DFT (PBEsol) predicts that the (110) surface of Y3AgCu2 [P4/mmm] (7.4 Å film) has a WF of 3.28 eV.

BEEF-vdW gives a (1 0 0) slab of Fe1 Mn2 [C2/m, monoclinic] (film 17.3 angstroms in thickness) a WF of 4.60 eV.

DFT (PBEsol) predicts that a (0 0 1) slab of Al1 Ni4 [Imma, orthorhombic] (film 17.8 angstroms in thickness) has a WF of 4.40 eV.

r2SCAN meta-GGA predicts that the (010) surface of HfZrCu3 [Cmcm] (12.6 Å film) has a WF of 3.39 eV.

GAM gives a (1 0 0) slab of Ag8 Au1 [I4/mmm, tetragonal] (film 8.6 angstroms in thickness) a WF of 3.96 eV.

HSE06 hybrid DFT gives a (0 1 0) slab of In1 Nb2 Ti2 [C2/m, monoclinic] (film 11.1 angstroms in thickness) a WF of 4.09 eV.

DFT-LDA predicts that the (311) surface of gamma′-Ni3Al [Pm-3m] (6.4 Å film) has a WF of 4.82 eV.

BEEF-vdW predicts that a (1 0 1) slab of Al5 Co1 Ir4 [P4/mmm, tetragonal] (film 11.6 angstroms in thickness) has a WF of 4.39 eV.

DFT (PBEsol) gives a (1 0 0) slab of Mo6 Ta1 Ti2 [C2/m, monoclinic] (film 7.7 angstroms in thickness) a WF of 3.91 eV.

rev-vdW-DF2 gives the (10-10) surface of MgSn5 [P-62m] (4.9 Å film) a WF of 4.20 eV.

HSE06 hybrid DFT predicts that a (0 1 0) slab of Ir2 Sn3 [C2/c, monoclinic] (film 6.0 angstroms in thickness) has a WF of 4.48 eV.

HSE06 hybrid DFT predicts that a (1 0 0) slab of Bi3 In1 Te4 [I4/mmm, tetragonal] (film 12.8 angstroms in thickness) has a WF of 4.14 eV.